Calculated properties

AgTaS3 (Pnma), (001) surface, 12.3 Å film; PBEsol; ionization potential: 5.68 eV
CuP2 (P21/c), (001)-oriented surface, thickness t = 7.0 Å; PBE; surface energy σ: 1.14 J/m^2
hexagonal TaB2, Nb on the Ta site (NbTa), +0.75% (0001) epitaxial strain, dopant fraction 1/8; PBE; a-axis lattice constant: 3.121 angstrom; length of lattice vector c: 3.312 angstrom; ⟨d_NN⟩ (dopant site, 12-fold coordination): 2.450 angstrom; relative change in mean atomic volume: -0.009 %
Ba2SnPbS4 (P21); PET-OMat-S (machine-learned potential); mean atomic volume: 31.6 Å3/atom
Y3Ni2PdAl3 (P-6); MACE-MPA-0 (machine-learned potential); E_f: -0.70 eV atom⁻¹
CsCl-type RuSi (Pm-3m), (110) surface, 6.1 Å film; PBE; E_vac − E_F: 4.91 eV
Be4NiSi (F-43m), neutral antisite Ni on the Be sublattice (NiBe), periodic cell with 24 atoms; PBEsol; average outward displacement of the defect's nearest neighbors: 0.036 angstrom; maximum host-atom displacement: 0.111 angstrom
In2SeS2 (Cc); PBEsol; a-axis lattice constant: 12.15 angstrom; b: 6.974 angstrom; length of lattice vector c: 7.410 angstrom; angle between the a and c axes of the conventional cell: 122.8 degrees
SnC3Si8 (Cm); PET-OMat-S (machine-learned potential); Debye temperature from elastic constants: 454.5 K
SnPt2Se6 (P-3m1), neutral interstitial O (O(i)), periodic cell with 36 atoms; LDA; density of states within about 0.4 eV of the Fermi energy: 0.155 states/eV per atom
WMoP2Cl2 (P3m1); PBE+D3(BJ); computed largest gap near E_F: 0.484 eV; computed highest occupied to lowest unoccupied eigenvalue gap: 0.484 eV
Na2Li2Ba3SrH12 (P-4m2), neutral antisite Li on the Na sublattice (LiNa), 40-atom supercell, elemental reference states; PBE; ΔE_f: -0.91 eV